First-principles data

aqueous cleavage of the Ge-H bond of GeH(GeH3)2-H (a cluster model of germanium) by acid hydrolysis with H3O⁺, with 3 extra water molecules treated explicitly, 1 mol L⁻¹ etchant, direct pathway involving no adduct / ωB97M-V/SMD//B3LYP-D4 (remark: this method missed its lab check) / ΔG of the reactant complex vs. separated reactants (25 °C): 32.2 kJ mol⁻¹ / G(TS) − ΣG(isolated reactants) at 25 °C for Ge–O formation and Ge–H scission with transfer of 2 H: 140.5 kJ mol⁻¹ / Gibbs free energy of the product complex relative to the separated reactants at 25 °C: 27.5 kJ mol⁻¹
rearranged form of fluorinated monoclinic ZrO2(-111), with F, after adsorbing 4.5 HF per nm², reaction HF(g) → HF(surface, split or whole), 1.33 nm² cell / RPBE//r²SCAN+rVV10 (remark: not checked against measurements; a rebuilt layer, which a real surface needn't reach) / mean energy of reaction for building up this coverage from zero: -0.71 eV / mean reaction energy between 3.0 nm⁻² and this coverage: -1.57 eV
Al(C2H5)Cl(ads) → Al(C2H5)(ads) + Cl(ads) on CoAl(110) with mixed Al/Co termination / RPBE//rev-vdW-DF2 / reaction barrier measured from the adsorbed reactant: 0.15 eV
isolated neutral Tc–I atom pair, collision: head-on, energy: CM frame, electronic state: lowest found / scalar-relativistic Hartree-Fock (remark: not checked against measurements) / classical turning point at 1000 eV: 0.715 Å / classical turning point at 3000 eV: 0.513 Å